First-principles data

Calculations on Ga2Ge2O7 [C2/c] with HSE06 yield a calculated smallest direct gap of 4.79 eV and a calculated E_gap with SO coupling of 4.79 eV.
Calculations on Sc2GeTe4 [C2/m] with r2SCAN+rVV10 yield an elongation of the equilibrium crystal habit of 1.13, a degree of flatness of the equilibrium particle shape of 1.898, a surface area fraction of the dominant form on the equilibrium crystal shape of 44 %, an area-averaged γ of the equilibrium crystal shape (ECS) of 0.38 J/m^2, a 5 nm particle formation energy of -0.896 eV/atom and a degree of sphericity of the equilibrium crystal habit of 0.82.
Calculations on Ca2CdZnS4 [I-42m] with r²SCAN yield a hole polaron level depth (ε_pol − E_VBM) of 0.95 eV and an EST (hole) of 0.19 eV.
Calculations on Li24CrNb7O28 [P1] with r²SCAN yield a volume of 9.7 Å³ per atom.
Calculations on Mg2Cd2Te3Se [C2] with DD-r2SCANH with spin-orbit coupling yield a smallest vertical gap relative to the band gap Eg, both from DD-r2SCANH of 0.00 eV.
Calculations on Cd4ZnO5 [I4/m] with the study of doping limits (r2SCAN, against HSE06's band edges) yield a p-type dopability limit above the valence band edge of 0.77 eV and an n-type doping limit below the CBM of -1.56 eV.
Calculations on CeIr2B(21-31) [P6222] with r²SCAN yield a surface energy per unit area of 1.62 J/m^2.
With r²SCAN, we obtain for LaMg2Ni9(11-20) [R-3m] a surface energy per unit area of 1.81 J/m^2.
With r2SCAN0, we obtain for a neutral oxygen vacancy in Ca3Sn2O7 [Cmc21] a change in total supercell magnetisation on introducing a vacancy of 0.00 μ_B.
With r2SCAN+rVV10, we obtain for Nd5AlTe4 [I4/m] a volume of 31.6 Å³ per atom.
With r²SCAN, we obtain for BaZr2F10 [C2/c] a net magnetic moment μ of 0.00 μB/atom.
Calculations on La4AsTe7 [P-4m2] with r²SCAN yield an elongation of the equilibrium crystal habit of 1, a degree of flatness of the equilibrium particle shape of 1.215, an area-averaged γ of the equilibrium crystal shape (ECS) of 0.40 J/m^2, a 5 nm particle formation energy of -1.473 eV/atom and a degree of sphericity of the equilibrium crystal habit of 0.87.
With r²SCAN, we obtain for MnNi2 [Cmmm] a compression modulus of 176 GPa.
Calculations on V2Cr2C3(130) [Cmcm] (NSP calculation) with r²SCAN yield an E_vac − EF of 4.39 eV.
Calculations on olivine-type LiScSiO4 with DD-RSH-CAM yield a calculated bandgap of 8.87 eV.
Calculations on Cu2Al2Te3Se [C2] with HSE06 yield a calculated smallest direct gap of 2.03 eV and a calculated E_gap with SO coupling of 1.86 eV.
With LDA, we obtain for TiNb7(112) [I4/mmm] a surface energy per unit area of 2.51 J/m^2.
Calculations on zinc blende MgSe with perturbation theory for the dielectric response (r2SCAN) yield a clamped-ion dielectric constant ε∞ for polaron modeling of 4.24.
With RPBE, we obtain for Pt5Cu6(0001) [R-3m] (slab: large) an Ead of O using RPBE of 0.68 eV, an adsorption energy of OOH calculated with the RPBE functional of 3.33 eV and an E_ads(O) − E_ads(OOH) (RPBE) of -2.65 eV.
Calculations on LaPtSn [P-62m] with r2SCAN+rVV10 yield a volumetric mass density of 10.63 g/cm3, an energy above the convex hull of competing phases of -77 meV atom⁻¹, an E_coh of 5.78 eV/atom and an electronic density of states at the Fermi level N(EF) of 0.26 per eV per atom.
Calculations on Mn3GeC(100) [Pm-3m] with r²SCAN yield a surface energy per unit area of 1.30 J/m^2.
With r²SCAN, we obtain for orthorhombic Ni3Sb(021) (NSP calculation) an E_vac − EF of 4.72 eV.
With r²SCAN, we obtain for Pr2BiN [P4/nmm] a compression modulus of 64 GPa.
With r²SCAN, we obtain for ZrTi2O6(10-1) [C2/m] a surface energy per unit area of 0.89 J/m^2.